Calculated properties

DFT (PBE) run on ordered In₀.₅Ga₀.₅P₀.₅As₀.₅ in I2₁2₁2₁, -1% strain applied along the [010] axis finished: elastic strain energy = 0.472 meV atom⁻¹, uniaxial stress (+ tensile, − compressive) = -0.603 GPa
DFT (PBE) run on Zn3V2O8 in Cmce (remark: doubtful) finished: average electron effective mass = 3.30 m_e
r2SCAN meta-GGA run on Ge₂Sc₂S₂Te₃ in Cm, at 3 gigapascals finished: lattice constant a = 12.54 Å, b-axis length = 5.621 Å, cell length c = 8.845 Å, mass density = 5.086 g/cc, average distance from each atom to its closest neighbor = 2.627 Å, shortest Sc–neighbor distance in the first coordination shell = 2.538 Å
DFT (PBEsol) run on Nb3AlC2 in P63/mmc, -1% biaxial strain in the (0001) plane finished: V/N = 13.0 Å³/atom
r²SCAN+D4 run on Mg3Na2P2S in P4/mmm, on the lattice of Mg3Ag2P2S finished: mean density of states in a window of roughly ±0.2 eV centred on EF = 0.192 states/eV per atom
DFT (PBEsol) run on ordered Mg₀.₃₇₅Zn₀.₂₅Cd₀.₃₇₅Se in Pm finished: directionally averaged hole effective mass (harmonic mean) = 0.310 m_e
SevenNet-0 (machine-learned potential) run on ScCu₂InO₄ in P2/m, -3% strain applied along the [100] axis finished: elastic strain energy = 4.668 meV atom⁻¹, uniaxial stress (+ tensile, − compressive) = -3.589 GPa
SCAN run on Ga6AlP2As5 in R3m (remark: doubtful: the cell isn't fully relaxed) finished: calculated electronic band gap = 1.06 eV
GW (G₀W₀@PBE) run on ordered MgSn₀.₅Si₀.₅O₃ in Cm finished: calculated minimum vertical band gap = 4.681 eV
DFT (PBEsol) run on Pb₂ZrSnO₆ in P4mm finished: average electron effective mass = 0.34 m_e
HSE06@PBE run on ordered In₀.₂₅Ga₀.₇₅Te in P3m1 finished: calculated minimum vertical band gap = 0.800 eV
DFT (PBEsol) run on PdGe in P6₃/mmc finished: mean density of states in a window of roughly ±0.2 eV centred on EF = 0.500 states/eV per atom, average Fermi velocity = 7.229 10⁵ m/s
PW91 run on YInGa₂N₄ in Pmmm, at 10 gigapascals (remark: doubtful) finished: mean density of states in a window of roughly ±0.2 eV centred on EF = 0.104 states/eV per atom
revPBE run on MgNiO2 in P3m1 (remark: doubtful: it includes the strain energy of another functional's geometry) finished: E_form = -1.48 eV/atom
r2SCAN meta-GGA run on PtTe₂, sheet finished: CBM depth below vacuum = 4.09 eV
r2SCAN meta-GGA run on ordered PdNiGe₀.₅Si₁.₅ in Pm, ε_biax = -1.2% in the (010) plane finished: mean density of states in a window of roughly ±0.2 eV centred on EF = 0.253 states/eV per atom
PET-OMat-S (machine-learned potential) run on RuMo₅N₆ in P-3m1 finished: E_form = -0.31 eV/atom
PET-OMAD-S (machine-learned potential) run on MoRe in R-3m finished: V/N = 15.0 Å³/atom
GFN1-xTB (tight binding) run on B₆N₅Sb in Cm finished: mean density of states in a window of roughly ±0.4 eV centred on EF = 0.112 states/eV per atom
PBE+D3(BJ) run on WHfSe₂Te₂ in P-6m2, ε = +2% along [11-20], all other strain components zero finished: calculated electronic band gap = 0.00 eV
DFT (PBEsol) run on ordered MnZr₀.₅Ti₀.₅O₃ in R3 (remark: doubtful) finished: directionally averaged hole effective mass (harmonic mean) = 5.657 m_e
DFT (PBE) run on ZrSnSe4 in P2/m, +3% biaxial strain in the (100) plane, other dimensions held (remark: doubtful: the k-mesh, or the interpolation on it, may be too coarse) finished: mean density of states in a window of roughly ±0.2 eV centred on EF = 0.235 states/eV per atom
PBE0@PBE run on ZnAl₂O₄ spinel finished: calculated electronic band gap = 6.94 eV
DFT (PBE) run on Cs₃Cl₂Br in Immm finished: calculated minimum vertical band gap = 4.463 eV